Q: What does GGA-PBEsol give for Mn$_3$B$_4$ (space group Immm)?
A: The phonon contribution to the resistivity at T = 300 K along the best-conducting axis is 28.51 μΩ·cm, the mean spin polarization of the phonon-limited electrical conductivity is -36 %, the magnitude of the mean phonon-limited current spin polarization is 36 % and the largest phonon-limited transport spin polarisation along any direction is 54 %.

Task: estimate the r2SCAN meta-GGA result for Zr$_2$CBi (space group P6$_3$/mmc).
Answer: phonon contribution to the resistivity at T = 300 K along the best-conducting axis 16.56 μΩ·cm

Task: estimate the GGA-PBEsol result for LiAu$_2$ (space group I4/mmm).
Answer: phonon contribution to the resistivity at T = 300 K along the best-conducting axis 2.83 μΩ·cm, resistivity anisotropy ρ$_{max}$/ρ$_{min}$ 3.86, resistivity due to phonon scattering at 77 K, calculated with Ziman's formula 0.75 μΩ·cm, phonon-limited (1/ρ)(dρ/dT) at T = 300 K 0.356 % per K, Drude relaxation time at 300 K 21.1 fs and ħω_p (PBEsol) 7.86 eV

Q: What does GGA-PBEsol give for K$_5$CdP (space group P$\bar{6}$m2)?
A: The phonon contribution to the resistivity at T = 300 K along the best-conducting axis is 10.96 μΩ·cm, the resistivity anisotropy ρ$_{max}$/ρ$_{min}$ is 7.24, the resistivity due to phonon scattering at 77 K, calculated with Ziman's formula is 3.42 μΩ·cm, the phonon-limited (1/ρ)(dρ/dT) at T = 300 K is 0.34 % per K, the Drude relaxation time at 300 K is 33.7 fs and the ħω_p (PBEsol) is 3.08 eV.